First-principles data

r²SCAN+U run on PbFeF5 in C2/c finished: formation energy = -2.59 eV per atom
r²SCAN+rVV10 run on SrIrSb2 in Cmcm finished: formation energy = -0.70 eV per atom